Relaxed structures from a DFT study of a neutral Pb atom on Si's site in Br-covered Si(001)-2×1

They can include metastable forms and reference structures, such as a clean host or a free molecule. Learned potentials proposed many of the starting structures, and made any amorphous part.

A slab (Br16H32PbSi223), relaxed in r2SCAN+rVV10 with the first 64 atoms held:
272
Lattice="15.3748 0 0 0 15.3748 0 0 0 32.5" pbc="T T F"
H 1.133 1.922 6
H 2.711 1.922 6
H 4.977 1.922 6
H 6.554 1.922 6
H 8.82 1.922 6
H 10.398 1.922 6
H 12.664 1.922 6
H 14.242 1.922 6
H 1.133 5.766 6
H 2.711 5.766 6
H 4.977 5.766 6
H 6.554 5.766 6
H 8.82 5.766 6
H 10.398 5.766 6
H 12.664 5.766 6
H 14.242 5.766 6
H 1.133 9.609 6
H 2.711 9.609 6
H 4.977 9.609 6
H 6.554 9.609 6
H 8.82 9.609 6
H 10.398 9.609 6
H 12.664 9.609 6
H 14.242 9.609 6
H 1.133 13.453 6
H 2.711 13.453 6
H 4.977 13.453 6
H 6.554 13.453 6
H 8.82 13.453 6
H 10.398 13.453 6
H 12.664 13.453 6
H 14.242 13.453 6
Si 0 1.922 6.968
Si 3.844 1.922 6.968
Si 7.687 1.922 6.968
Si 11.531 1.922 6.968
Si 0 5.766 6.968
Si 3.844 5.766 6.968
Si 7.687 5.766 6.968
Si 11.531 5.766 6.968
Si 0 9.609 6.968
Si 3.844 9.609 6.968
Si 7.687 9.609 6.968
Si 11.531 9.609 6.968
Si 0 13.453 6.968
Si 3.844 13.453 6.968
Si 7.687 13.453 6.968
Si 11.531 13.453 6.968
Si 0 0 8.327
Si 3.844 0 8.327
Si 7.687 0 8.327
Si 11.531 0 8.327
Si 0 3.844 8.327
Si 3.844 3.844 8.327
Si 7.687 3.844 8.327
Si 11.531 3.844 8.327
Si 0 7.687 8.327
Si 3.844 7.687 8.327
Si 7.687 7.687 8.327
Si 11.531 7.687 8.327
Si 0 11.531 8.327
Si 3.844 11.531 8.327
Si 7.687 11.531 8.327
Si 11.531 11.531 8.327
Si 5.766 -0.001 9.689
Si 9.608 -0.001 9.683
Si 1.921 3.843 9.681
Si 5.765 3.843 9.689
Si 9.609 3.843 9.683
Si 13.454 3.843 9.687
Si 1.921 7.688 9.681
Si 5.765 7.688 9.689
Si 9.609 7.688 9.683
Si 13.454 7.688 9.687
Si 1.92 11.536 9.678
Si 5.766 11.532 9.689
Si 9.609 11.532 9.683
Si 13.455 11.536 9.684
Si 1.92 15.369 9.678
Si 13.455 15.37 9.685
Si 1.914 1.914 11.029
Si 5.765 1.92 11.05
Si 9.61 1.92 11.039
Si 13.461 1.915 11.04
Si 1.92 5.766 11.037
Si 9.611 5.766 11.039
Si 13.456 5.766 11.048
Si 1.914 9.617 11.029
Si 5.765 9.611 11.05
Si 9.609 9.611 11.039
Si 13.461 9.616 11.041
Si 1.922 13.453 11.042
Si 9.609 13.453 11.043
Si 5.764 5.766 11.05
Si 5.766 13.453 11.053
Si 13.453 13.453 11.053
Si 0.007 1.918 12.404
Si 3.825 1.907 12.387
Si 7.694 1.921 12.407
Si 11.537 1.908 12.388
Si 0.007 5.765 12.407
Si 3.834 5.766 12.403
Si 7.694 5.765 12.403
Si 11.529 5.766 12.402
Si 0.007 9.612 12.404
Si 3.825 9.625 12.388
Si 7.694 9.609 12.407
Si 11.537 9.624 12.388
Si 0.007 13.453 12.408
Si 3.838 13.453 12.409
Si 7.694 13.453 12.41
Si 11.525 13.453 12.408
Si 3.813 3.824 13.739
Si 11.541 3.825 13.739
Si 3.814 7.709 13.739
Si 11.541 7.707 13.739
Si 0.011 -0.001 13.769
Si 3.833 0 13.768
Si 7.697 0.001 13.771
Si 11.523 0 13.768
Si 0.011 3.84 13.765
Si 7.698 3.846 13.766
Si 0.011 7.69 13.766
Si 7.698 7.685 13.766
Si 0.011 11.531 13.769
Si 3.833 11.532 13.768
Si 7.697 11.53 13.771
Si 11.522 11.531 13.768
Si 5.765 0.001 15.111
Si 13.454 -0.001 15.109
Si 1.92 3.841 15.149
Si 5.737 3.816 15.07
Si 9.638 3.818 15.113
Si 13.456 3.84 15.105
Si 1.921 7.69 15.149
Si 5.737 7.716 15.07
Si 9.638 7.713 15.113
Si 13.456 7.69 15.106
Si 5.765 11.53 15.111
Si 13.454 11.532 15.109
Si 1.922 -0.001 15.152
Si 9.61 0.001 15.152
Si 1.922 11.532 15.152
Si 9.61 11.53 15.152
Si 5.588 5.766 16.331
Si 9.783 5.766 16.396
Si 1.921 1.921 16.522
Si 5.763 1.922 16.467
Si 9.612 1.923 16.525
Si 13.455 1.921 16.462
Si 1.901 5.765 16.521
Si 13.479 5.765 16.458
Si 1.921 9.61 16.522
Si 5.763 9.609 16.467
Si 9.612 9.609 16.525
Si 13.455 9.61 16.461
Si 1.923 13.453 16.523
Si 5.766 13.453 16.465
Si 9.61 13.453 16.523
Si 13.454 13.453 16.463
Si 3.873 1.918 17.856
Si 7.656 1.876 17.86
Si 11.565 1.917 17.853
Si 15.344 1.92 17.854
Si 3.833 5.766 17.854
Pb 7.653 5.767 17.858
Si 11.61 5.765 17.852
Si 15.345 5.766 17.856
Si 3.872 9.613 17.856
Si 11.565 9.613 17.853
Si 15.344 9.611 17.855
Si 7.656 9.656 17.86
Si 3.876 13.453 17.856
Si 7.658 13.453 17.857
Si 11.563 13.453 17.853
Si 15.344 13.453 17.855
Si 15.329 -0.001 19.218
Si 3.894 3.839 19.216
Si 11.577 3.839 19.212
Si 15.33 3.842 19.217
Si 3.894 7.692 19.216
Si 11.577 7.692 19.212
Si 15.33 7.689 19.217
Si 3.89 11.533 19.22
Si 11.577 11.533 19.217
Si 15.329 11.532 19.217
Si 7.642 11.556 19.225
Si 3.89 15.373 19.22
Si 7.642 15.35 19.225
Si 11.577 15.373 19.216
Si 7.64 3.667 19.35
Si 7.639 7.866 19.351
Si 1.922 -0.002 20.484
Si 1.925 3.841 20.483
Si 9.636 3.814 20.524
Si 1.925 7.69 20.482
Si 9.636 7.717 20.523
Si 1.921 11.533 20.484
Si 9.614 11.535 20.489
Si 9.614 15.371 20.489
Si 13.451 -0.001 20.669
Si 5.738 3.812 20.716
Si 13.451 3.841 20.668
Si 5.738 7.72 20.717
Si 13.451 7.69 20.668
Si 5.762 11.535 20.678
Si 13.451 11.532 20.669
Si 5.762 15.371 20.678
Si 1.926 1.919 21.814
Si 9.636 1.899 21.847
Si 1.924 5.766 21.808
Si 9.607 5.765 21.814
Si 1.926 9.612 21.813
Si 9.637 9.632 21.846
Si 1.919 13.453 21.815
Si 9.615 13.453 21.822
Si 5.747 1.899 22.103
Si 13.453 1.919 22.066
Si 5.768 5.766 22.073
Si 13.45 5.766 22.06
Si 5.747 9.632 22.104
Si 13.453 9.612 22.066
Si 5.76 13.453 22.077
Si 13.445 13.453 22.064
Si 0.098 1.92 23.299
Si 3.731 1.906 23.331
Si 7.788 1.915 23.313
Si 11.453 1.907 23.337
Si 0.096 5.766 23.296
Si 3.745 5.766 23.306
Si 7.788 5.766 23.31
Si 11.434 5.765 23.306
Si 0.098 9.61 23.299
Si 3.731 9.625 23.33
Si 7.789 9.616 23.313
Si 11.452 9.624 23.337
Si 0.088 13.453 23.299
Si 3.737 13.453 23.316
Si 7.787 13.453 23.311
Si 11.435 13.452 23.32
Si 0.712 3.844 24.509
Si 3.122 3.844 24.519
Si 8.405 3.841 24.518
Si 10.818 3.842 24.52
Si 0.71 7.687 24.51
Si 3.123 7.687 24.519
Si 8.408 7.691 24.517
Si 10.82 7.689 24.521
Si 0.698 11.534 24.516
Si 3.103 11.541 24.535
Si 8.405 11.534 24.528
Si 10.821 11.537 24.545
Si 0.697 15.371 24.517
Si 3.105 15.365 24.536
Si 8.405 15.372 24.528
Si 10.821 15.368 24.545
Br 15.316 0.001 26.604
Br 7.666 3.842 26.612
Br 11.537 3.847 26.622
Br 15.348 3.841 26.603
Br 3.851 3.855 26.617
Br 3.85 7.677 26.617
Br 7.674 7.685 26.614
Br 11.544 7.683 26.62
Br 15.348 7.69 26.605
Br 3.826 11.546 26.635
Br 7.653 11.533 26.618
Br 15.32 11.528 26.605
Br 3.832 15.36 26.634
Br 7.65 15.368 26.617
Br 11.528 15.36 26.65
Br 11.522 11.546 26.652

A slab (Br16H32PbSi223), relaxed in r2SCAN+rVV10 with the first 64 atoms held:
272
Lattice="15.3748 0 0 0 15.3748 0 0 0 32.5" pbc="T T F"
H 1.133 1.922 6
H 2.711 1.922 6
H 4.977 1.922 6
H 6.554 1.922 6
H 8.82 1.922 6
H 10.398 1.922 6
H 12.664 1.922 6
H 14.242 1.922 6
H 1.133 5.766 6
H 2.711 5.766 6
H 4.977 5.766 6
H 6.554 5.766 6
H 8.82 5.766 6
H 10.398 5.766 6
H 12.664 5.766 6
H 14.242 5.766 6
H 1.133 9.609 6
H 2.711 9.609 6
H 4.977 9.609 6
H 6.554 9.609 6
H 8.82 9.609 6
H 10.398 9.609 6
H 12.664 9.609 6
H 14.242 9.609 6
H 1.133 13.453 6
H 2.711 13.453 6
H 4.977 13.453 6
H 6.554 13.453 6
H 8.82 13.453 6
H 10.398 13.453 6
H 12.664 13.453 6
H 14.242 13.453 6
Si 0 1.922 6.968
Si 3.844 1.922 6.968
Si 7.687 1.922 6.968
Si 11.531 1.922 6.968
Si 0 5.766 6.968
Si 3.844 5.766 6.968
Si 7.687 5.766 6.968
Si 11.531 5.766 6.968
Si 0 9.609 6.968
Si 3.844 9.609 6.968
Si 7.687 9.609 6.968
Si 11.531 9.609 6.968
Si 0 13.453 6.968
Si 3.844 13.453 6.968
Si 7.687 13.453 6.968
Si 11.531 13.453 6.968
Si 0 0 8.327
Si 3.844 0 8.327
Si 7.687 0 8.327
Si 11.531 0 8.327
Si 0 3.844 8.327
Si 3.844 3.844 8.327
Si 7.687 3.844 8.327
Si 11.531 3.844 8.327
Si 0 7.687 8.327
Si 3.844 7.687 8.327
Si 7.687 7.687 8.327
Si 11.531 7.687 8.327
Si 0 11.531 8.327
Si 3.844 11.531 8.327
Si 7.687 11.531 8.327
Si 11.531 11.531 8.327
Si 1.922 0 9.685
Si 5.765 0 9.691
Si 9.61 0 9.685
Si 13.453 0 9.691
Si 1.922 3.844 9.686
Si 5.755 3.827 9.675
Si 9.62 3.827 9.669
Si 13.452 3.844 9.692
Si 1.922 7.687 9.687
Si 5.768 7.687 9.69
Si 9.607 7.687 9.685
Si 13.452 7.687 9.693
Si 1.922 11.531 9.686
Si 5.755 11.547 9.675
Si 9.62 11.548 9.669
Si 13.452 11.53 9.692
Si 1.921 1.922 11.044
Si 9.61 1.918 11.047
Si 5.742 5.741 11.025
Si 9.633 5.741 11.014
Si 1.922 5.766 11.046
Si 1.922 9.609 11.046
Si 5.742 9.633 11.025
Si 9.633 9.634 11.014
Si 1.921 13.453 11.044
Si 9.61 13.457 11.047
Si 5.765 1.918 11.058
Si 13.454 1.922 11.055
Si 13.452 5.766 11.058
Si 13.452 9.609 11.058
Si 5.765 13.457 11.058
Si 13.454 13.453 11.055
Si 7.693 5.597 12.295
Si 7.693 9.777 12.295
Si 0.007 1.921 12.412
Si 3.836 1.92 12.412
Si 7.694 1.897 12.416
Si 11.526 1.92 12.412
Si 0.006 5.766 12.415
Si 3.836 5.763 12.417
Si 11.524 5.763 12.418
Si 0.006 9.608 12.415
Si 3.836 9.613 12.417
Si 11.524 9.612 12.418
Si 0.007 13.453 12.412
Si 3.836 13.455 12.412
Si 7.694 13.477 12.416
Si 11.526 13.455 12.412
Si 0.01 0 13.774
Si 3.833 0 13.776
Si 7.697 0 13.783
Si 11.522 0 13.776
Si 0.01 3.843 13.775
Si 3.83 3.841 13.776
Si 7.697 3.799 13.777
Si 11.525 3.841 13.776
Si 0.01 7.687 13.778
Si 3.786 7.688 13.779
Pb 7.702 7.687 13.793
Si 11.566 7.688 13.782
Si 0.01 11.531 13.775
Si 3.83 11.535 13.776
Si 11.525 11.535 13.776
Si 7.697 11.575 13.777
Si 5.762 0 15.12
Si 13.454 0 15.117
Si 5.761 3.845 15.115
Si 13.455 3.843 15.119
Si 13.477 7.687 15.123
Si 5.761 11.53 15.115
Si 13.456 11.532 15.119
Si 1.921 0 15.159
Si 9.612 0 15.161
Si 1.92 3.843 15.16
Si 9.615 3.845 15.158
Si 1.898 7.687 15.165
Si 1.92 11.532 15.16
Si 9.615 11.53 15.158
Si 5.587 7.687 15.251
Si 9.791 7.687 15.299
Si 1.921 1.921 16.53
Si 5.763 1.924 16.472
Si 9.612 1.924 16.531
Si 13.454 1.921 16.471
Si 5.734 5.738 16.514
Si 1.92 5.762 16.535
Si 13.456 5.762 16.475
Si 1.92 9.613 16.535
Si 5.734 9.637 16.514
Si 13.456 9.613 16.476
Si 1.921 13.454 16.53
Si 5.763 13.451 16.472
Si 9.612 13.451 16.531
Si 13.454 13.454 16.471
Si 9.642 5.737 16.576
Si 9.642 9.638 16.576
Si 3.872 1.922 17.865
Si 7.656 1.923 17.859
Si 11.566 1.921 17.865
Si 15.344 1.921 17.863
Si 3.854 5.743 17.897
Si 11.586 5.742 17.897
Si 7.657 5.768 17.865
Si 15.344 5.762 17.867
Si 3.854 9.632 17.897
Si 7.657 9.607 17.865
Si 11.587 9.632 17.897
Si 15.344 9.614 17.867
Si 3.872 13.453 17.865
Si 7.656 13.452 17.859
Si 11.566 13.453 17.865
Si 15.344 13.454 17.863
Si 3.887 0 19.225
Si 7.642 0 19.22
Si 11.579 0 19.225
Si 15.33 0 19.225
Si 3.874 3.827 19.249
Si 7.642 3.843 19.223
Si 11.593 3.826 19.249
Si 15.33 3.839 19.229
Si 3.884 7.687 19.23
Si 7.642 7.687 19.228
Si 11.583 7.687 19.23
Si 15.33 7.687 19.224
Si 3.874 11.548 19.249
Si 7.642 11.532 19.223
Si 11.593 11.548 19.249
Si 15.33 11.536 19.229
Si 1.92 0 20.494
Si 9.609 0 20.487
Si 1.911 3.833 20.51
Si 9.61 3.841 20.491
Si 1.919 7.687 20.496
Si 9.612 7.687 20.49
Si 1.911 11.542 20.51
Si 9.61 11.534 20.491
Si 5.766 0 20.673
Si 13.455 0 20.679
Si 5.766 3.84 20.678
Si 13.465 3.833 20.694
Si 5.764 7.687 20.676
Si 13.457 7.687 20.681
Si 5.766 11.534 20.678
Si 13.465 11.542 20.694
Si 1.914 1.913 21.834
Si 9.608 1.919 21.819
Si 1.919 5.765 21.824
Si 9.61 5.764 21.816
Si 1.919 9.61 21.824
Si 9.61 9.61 21.816
Si 1.914 13.462 21.834
Si 9.608 13.455 21.819
Si 5.767 1.919 22.071
Si 13.46 1.914 22.084
Si 5.765 5.765 22.069
Si 13.457 5.765 22.075
Si 5.766 9.61 22.069
Si 13.457 9.61 22.075
Si 5.767 13.456 22.071
Si 13.46 13.461 22.084
Si 0.097 1.913 23.332
Si 3.749 1.92 23.313
Si 7.785 1.919 23.312
Si 11.434 1.92 23.309
Si 0.097 5.766 23.318
Si 3.747 5.765 23.31
Si 7.785 5.765 23.307
Si 11.435 5.765 23.308
Si 0.097 9.609 23.318
Si 3.748 9.61 23.31
Si 7.785 9.61 23.307
Si 11.435 9.61 23.308
Si 0.097 13.462 23.332
Si 3.748 13.455 23.313
Si 7.784 13.456 23.312
Si 11.434 13.455 23.309
Si 0.724 0 24.549
Si 3.137 0 24.531
Si 8.405 0 24.525
Si 10.817 0 24.521
Si 0.718 3.843 24.527
Si 3.131 3.843 24.521
Si 8.404 3.844 24.518
Si 10.816 3.843 24.518
Si 0.719 7.687 24.528
Si 3.131 7.687 24.521
Si 8.404 7.687 24.517
Si 10.816 7.687 24.517
Si 0.718 11.532 24.527
Si 3.131 11.532 24.521
Si 8.403 11.531 24.518
Si 10.816 11.532 24.518
Br 3.886 0.001 26.621
Br 7.681 -0.001 26.624
Br 11.564 0 26.612
Br 3.866 3.844 26.617
Br 7.671 3.844 26.615
Br 11.552 3.844 26.613
Br 15.364 3.846 26.625
Br 3.87 7.688 26.616
Br 7.673 7.687 26.614
Br 11.553 7.688 26.612
Br 15.365 7.687 26.626
Br 3.866 11.531 26.617
Br 7.671 11.53 26.615
Br 11.552 11.532 26.613
Br 15.365 11.528 26.626
Br 0.006 0 26.65
